Crystal & System & Theory & Remark & Distance from Al to its nearest bonded O neighbour [Å] & Longest Al–O bond [Å] \\
\hline
a-Al$_2$O$_3$ (7.2 OH/nm²) & surface Al atom (bonded to 4 O; 3.0 Å below the adsorbate-free surface's top heavy atom) beside reacted Hf(NEtMe)4 (turned into C12H33HfN4 (with H from the slab, on O)), coverage 0.45 per nm² & r2SCAN+rVV10 & one small patch, and a learned potential made the glass; the surface is metastable, as it has a lower form; other products may be lower & 1.74 & 1.81 \\